DD-r²SCANH gives ordered Mg0.125Zn0.875O in P3m1, trigonal ((0001) biaxial strain, ε∥ = +3%, ε⊥ = 0) a theoretical band gap of 3.62 eV.
DFT-HSE06 gives NaAgMgSnS4 in I-4, tetragonal (remark: doubtful) a hole mass (harmonic mean over directions) of 0.821 m_e.
vdW-DF3-opt2 gives CaAuCu4 in F-43m, cubic a density of states within about 0.2 eV of the Fermi level of 0.479 states/eV per atom.
DFT-PBEsol predicts that WTaSi2C4 in P3m1, trigonal has a lowest optical phonon at the zone centre (negative if imaginary) of 58.91 cm⁻¹.
DFT-HSE06 gives ordered Si0.5Ge0.125Sn0.375 in Pmm2, orthorhombic (P = 0.5 GPa) a theoretical band gap of 0.37 eV.
PET-OMat-S (machine-learned potential) gives AuIn3As2Te2 in P-4m2 (+4.5% shear strain between [110] and [001]) a lowest optical phonon at the zone centre (negative if imaginary) of 17.60 cm⁻¹.
DFT-PBEsol predicts that 4H-zinc(II) sulfide (+1.2% uniaxial strain parallel to [11-20]) has an energy relative to the unstrained cell of 0.803 meV/atom and a uniaxial stress, positive in tension of 1.114 GPa.
PBEsol+DMFT gives TiTaC in R3m, rhombohedral a largest lasting moment of a d shell in the paramagnet of 0.108 μB, a largest instantaneous moment of a d shell of 1.562 μB and a mass enhancement of the quasiparticles of 1.069.
r²SCAN+rVV10+SOC gives ordered In0.5Ga0.5As0.5Sb0.5 in Pmn21, orthorhombic (remark: doubtful: it includes the strain energy of another functional's geometry) a formation energy of -0.25 eV/atom.
HSE06+D3(BJ) gives NbCdCl4 in C2/m, monoclinic a density of states within about 0.2 eV of the Fermi level of 0.144 states/eV per atom.
DFT-PBEsol predicts that CsYSeTe in R3m, rhombohedral has a bulk modulus of 33 GPa.
DFT-PBEsol predicts that NiLa3O in Pm-3m, cubic has a lowest optical phonon at the zone centre (negative if imaginary) of -56.11 cm⁻¹.
BEEF-vdW gives Rb2Ag2TiSe4 in C222, orthorhombic an elastic Debye temperature of 158.8 K.
DFT-r2SCAN predicts that Ga2AlP2As in Cm has a theoretical smallest direct gap of 2.006 eV.
DFT-PBEsol gives BaCaCu in I4mm, tetragonal a bulk modulus of 22 GPa.
DFT-HSE06 gives Gd3ScO in Pm-3m, cubic (P = 3 GPa) (remark: not the ground state) a density of states within about 0.2 eV of the Fermi level of 0.531 states/eV per atom, a spin polarisation near the Fermi level of 11.68 % and a largest spin moment on one atom of 7.252 μB.